Zn$_{5}$S$_{2}$SeTe$_{2}$ (space group R3m, #160); r2SCAN; formation energy -0.73 eV/atom
YbBr$_{2}$ (010) surface (space group Pbca, #61), 13.5 Å film; r2SCAN; ionization energy 4.34 eV
CuSO$_{3}$ (space group C2/m, #12), Se$_{O}$ center (2-fold site), 1 in 18; TM; net spin moment of the cell 0.001 μB; largest spin moment on one atom 0.559 μB
Al4N3P (space group Cmc21), C substituting for N (site 1 of 2), 1 in 18; HSE06; lattice constant a 6.682 Å; lattice constant b 11.31 Å; lattice constant c 5.272 Å; mean distance from the doped site to its 4 nearest neighbours 1.997 Å; change in volume per atom 0.489 %
Hf$_{3}$AlN (space group Cmcm, #63), F$_{N}$ center, 1 in 6; GAM (remark: doubtful: it includes the strain energy of another functional's geometry); substitution energy 0.04 eV
YbZn$_{11}$ (space group I4$_{1}$/amd, #141); PET-OMat-S (machine-learned potential); formation energy -0.16 eV/atom
W$_{4}$Co$_{8}$NiPt$_{3}$ (space group I4/mmm, #139); r2SCAN; density 15.51 g/cm³; mean distance to the nearest neighbour 2.524 Å; lattice constant a 7.494 Å; lattice constant c 7.057 Å; mean distance from Pt to its 12 nearest neighbours 2.618 Å; mean distance from Ni to its 12 nearest neighbours 2.542 Å
Cd$_{4}$TeSe$_{2}$S (space group Pm, #6); PBEsol; volume 28.7 Å³/atom
BaPtAuBiSb (space group P2$_{1}$/m, #11); r2SCAN; formation energy -0.75 eV/atom
Hf$_{2}$TiNi$_{4}$Si$_{4}$ (space group Immm, #71); HSE06; density of states within about 0.4 eV of the Fermi level 0.245 states/eV per atom
Y6SbTe3S2 (space group C2/m), (010) surface, 6.2 Å film; PET-MAD-S 1.6 (machine-learned potential); surface energy 1.00 J/m2
Zr2BN (space group Cmcm), (001) surface, 8.0 Å film; HSE06; calculated band gap 0.00 eV
CsLiCd$_{3}$O$_{4}$ (space group Cm, #8), V$_{Cd}^{0}$ center (site 1 of 3), 27-atom cell; SCAN; net spin moment of the cell 2 μB; largest spin moment on one atom 0.687 μB
LiBaBO$_{3}$ (space group P2$_{1}$/c, #14); HSE06; calculated widest gap near the Fermi level 6.120 eV; calculated gap between filled and empty levels 6.120 eV
Y$_{4}$PdCu$_{2}$Zn (space group R$\bar{3}$m, #166); SevenNet-l3i5 (machine-learned potential); volume 21.8 Å³/atom
Mg5Rh6Bi (space group Cmmm), (010) surface, 13.2 Å film; PBEsol; surface energy 1.81 J/m2
Pt$_{2}$PdSe$_{6}$ (space group P$\bar{3}$1m, #162), free-standing 2D crystal, 1 layer; MS0 (remark: doubtful: it includes the strain energy of another functional's geometry); formation energy -0.38 eV/atom
Mg$_{3}$In$_{2}$Sn$_{3}$ (space group P$\bar{1}$, #2), Bi$_{Sn}$ center (next to 4 In, 6 Mg and 2 Sn), 1 in 12; PBEsol; lattice constant a 4.270 Å; lattice constant b 4.566 Å; lattice constant c 10.30 Å; mean distance from the doped site to its 12 nearest neighbours 3.289 Å; change in volume per atom 0.734 %
Sc$_{2}$HfZr$_{2}$Co$_{2}$ (space group P1, #1); PET-OMat-S (machine-learned potential); transverse speed of sound in a polycrystal 2.116 km/s; elastic Debye temperature 262.9 K
MnCoCdSi (space group P4mm), (110) surface, 5.8 Å film; MACE-MPA-0 (machine-learned potential); surface energy 1.29 J/m2
ordered Ga$_{0.25}$Al$_{0.75}$Sb (space group Pm, #6), V$_{Ga}^{0}$ center, 32-atom cell, from the pure elements; HSE06 (remark: doubtful: it includes the strain energy of another functional's geometry); formation energy 3.34 eV
In$_{5}$Al$_{2}$Sb$_{7}$ (space group P1, #1), V$_{Sb}^{0}$ center (site 5 of 7), 42-atom cell; r2SCAN; calculated gap between filled and empty levels 0.000 eV
TaPdNiTe$_{3}$ (space group P2$_{1}$/m, #11); PET-OMat-S (machine-learned potential) (remark: doubtful: it includes the strain energy of another functional's geometry); formation energy -0.39 eV/atom
ordered Cd$_{0.5}$Hg$_{0.5}$Te (space group Pm, #6), Ga$_{Hg}$ center (site 1 of 3), 1 in 6; r2SCAN; lattice constant a 8.038 Å; lattice constant b 4.666 Å; lattice constant c 11.30 Å; mean distance from the doped site to its 4 nearest neighbours 2.738 Å; change in volume per atom -0.189 %